model native oxide of Cu: Cu2O(100), bridging OH coverage 5.6 per nm², MoOCl4 adsorbed, in-plane cell area 1.43 nm² by HSE06-D3(BJ)//r2SCAN+rVV10 (remark: not checked against measurements; an electron probably moves on adsorption; its electronic state is in doubt) → ΔE_ads for the molecularly adsorbed state (negative = stable) -2.78 eV
2H-WSe2 in P63/mmc, interstitial Cr by HSE06 (remark: a lower state may be missing; a further charge may be stable; this method missed its lab check) → lowest stable charge state 0.00 e
α-cristobalite SiO2(101) surface with 4.9 single silanol groups per nm², Cl atom (in Cl4HMoO; bonded to Mo; one of 4 alike) of the adsorbed product of the step O-H* + MoOCl4 → O-MoCl4(OH)*, at a coverage of 0.61/nm² by r2SCAN ΔSCF on r2SCAN+rVV10 geometries (remark: its lab check passed, but had no case like this; the product may have lower forms) → Cl 2p3/2 binding energy (referenced to the vacuum level of the adsorbate-free surface, calibrated to one measured line) 204.53 eV
bare (0001)-oriented ruthenium surface, ordered monolayer of the thiol C12H10S (R-SH → RS* + ½ H2, R = biphenyl-4-yl), 2-molecule cell, 3.97 molecules/nm² by rev-vdW-DF2 (remark: not checked against measurements) → energy change per molecule on reaction of the gas with the uncoated surface (negative if energy is released) -2.83 eV, ΔE_rxn per unit area (vs uncoated surface + gas, negative if exothermic) -11.2 eV/nm², work function of the bare surface 5.34 eV
amorphous phase of In-Ga-Zn-O with 2:3:1 cation stoichiometry, Ga atom (with a share of the trapped electrons; neighbours O at 1.83, 1.88 and 1.94 Å; nearest metal Ga at 2.48 Å; 1.69 Å from the defect) at an O vacancy (charge 0; the missing O was bonded to 1 In and 2 Ga; nearest metals Ga at 1.4 Å, Ga at 1.7 Å, In at 2.3 Å, Ga at 3.5 Å and Zn at 3.6 Å) by LAK on r2SCAN geometries (remark: such values missed their lab check; a learned potential made the glass) → ⁷¹Ga quadrupole coupling constant (C_Q) -21.8 MHz, asymmetry parameter η of the electric field gradient tensor 0.48
Al0.67Sc0.33N in the zinc blende structure with beryllium occupying 18.8% of the cation sites and compensating vacancies at 6.25% of the nitrogen sites, zero external stress, random alloy modelled by one Al23Sc16Be9N45 SQS by LDA (remark: not checked against measurements) → energy referenced to the wurtzite polymorph 108.7 meV per formula unit
beta-SiC, pair made of substitutional oxygen on the carbon site and a carbon monovacancy, ground-state structure at each charge state q by HSE06 (remark: not checked against measurements) → CTL (+1/0) referenced to the valence band edge, cell volume changed hydrostatically by -1.5% 1.810 eV, CTL (+1/0) referenced to the valence band edge, cell volume changed hydrostatically by +1.5% 1.778 eV, thermodynamic transition level +1/0 above the valence band edge for -2% biaxial strain on (001), in the most stable defect orientation 1.704 eV, thermodynamic transition level +1/0 above the valence band edge for +2% biaxial strain on (001), in the most stable defect orientation 1.541 eV, CTL (+1/0) from the valence band edge at -1% strain, [110] uniaxial loading, most favourable orientation 1.730 eV, CTL (+1/0) from the valence band edge at +1% strain, [110] uniaxial loading, most favourable orientation 1.761 eV
an O vacancy holding one H in amorphous In-Ga-Zn oxide (In:Ga:Zn = 1:3:6), mean over sites, Fermi level at the conduction band minimum, against ½O2 and ½H2 by HISS (remark: a learned potential made the glass; not checked against measurements; some of its traps are shallow in r2SCAN, and may ionise in a larger cell) → ΔE_f (charge -1) 4.38 eV
W (110), bare, tetrakis(dimethylamido)hafnium adsorbed on a full inhibitor layer of thiophene (bound by thiophene → C4H4S*; 2.7 per nm²), in-plane cell area 1.48 nm² by rev-vdW-DF2//r2SCAN+rVV10 (remark: not checked against measurements) → ΔE_ads for the molecularly adsorbed state (negative = stable) -0.85 eV
zinc-blende ZnS in F-43m, cubic, zinc divacancy, ground-state structure at each charge state q by HSE06 (remark: the pair may not be bound; not checked against measurements) → CTL (-2/-3) referenced to the valence band edge, cell volume changed hydrostatically by -1.5% 2.110 eV, CTL (-2/-3) referenced to the valence band edge, cell volume changed hydrostatically by +1.5% 2.160 eV, thermodynamic transition level -2/-3 above the valence band edge for -2% biaxial strain on (001), in the most stable defect orientation 2.157 eV, thermodynamic transition level -2/-3 above the valence band edge for +2% biaxial strain on (001), in the most stable defect orientation 2.117 eV, CTL (-2/-3) from the valence band edge at -1% strain, [110] uniaxial loading, most favourable orientation 2.129 eV, CTL (-2/-3) from the valence band edge at +1% strain, [110] uniaxial loading, most favourable orientation 2.129 eV
an O vacancy holding one H in amorphous InGaZnO4 of low density (5.53 g/cm³), charge +1, with H bonded to In at 1.88 Å, In at 1.92 Å, and 2.74 Å from the nearest O by r2SCAN (remark: a learned potential made the glass; this method's wavenumbers just missed their lab check) → highest-frequency H vibrational mode (harmonic) 1381 1/cm, Bader charge on H -0.43 e
gas-phase dissociation ReO3(OMe)⁺ → ReO3⁺ + OCH3 by ωB97M-V//ωB97X-D3(BJ) (remark: not checked against measurements) → E_diss at 0 K 3.62 eV
V_O with 2 N substituting for 2 adjacent O, near the amorphous HfO2/amorphous In3GaZn2O8 interface, 0.5 Å deep in a-In3GaZn2O8, measured from interface 1 by HSE06 (remark: one site in one model; this method missed its lab check) → 67Zn isotropic hyperfine interaction at the main spin-bearing atom, charge state -1 282.7 MHz
4H-SiC (P63mc) with As on 2.78% of the C sites (1.3×10²¹ cm⁻³), periodic array of neutral dopants, site beside 4 Si (hexagonal), at the undoped r2SCAN lattice, site symmetry 3m by r2SCAN (remark: the same calculation in HSE06 missed its lab check; another form is close in energy, and other methods may prefer it) → Δm*_opt/m*_opt due to SOC (rigid-band undoped host, same electron count) 0.0 %
RhCl* → Rh* + Cl* on O-precovered Rh(211) (7.5 O/nm²), slab cell with a surface area of 1.07 nm² by r2SCAN+rVV10//rev-vdW-DF2 (remark: the same calculation in rev-vdW-DF2 missed its lab check on clean surfaces' barriers; the layer rearranges into a higher form than its reference, and a lower one may exist; the barrier may be far too high, as the path may not begin at the reactant's lowest pose; the surface itself rearranges; the slab's lower magnetic state isn't used) → activation energy from the adsorbed reactant 0.77 eV
GaN(0001), with OH on three in four of the top Ga atoms and H2O on the rest, after adsorbing 3.8 HF per nm², 1.05 nm² cell by r2SCAN+rVV10 (remark: a rebuilt layer, which a real surface needn't reach; the polar slab has an unscreened field; the starting surface has a lower form) → change in the vacuum level from the unmodified surface, with potentials aligned deep in the slab 0.68 eV